Simulation summary

- chalcopyrite AgGaS2: PBE0@PBE calculated smallest direct gap 2.656 eV; vs observed: band gap 2.6 eV
- Pb7SbS8 (Cm), far pair: DFT-PBE (remark: doubtful: it includes the strain energy of another functional's geometry) interaction energy of the pair (negative for attraction) -0.061 eV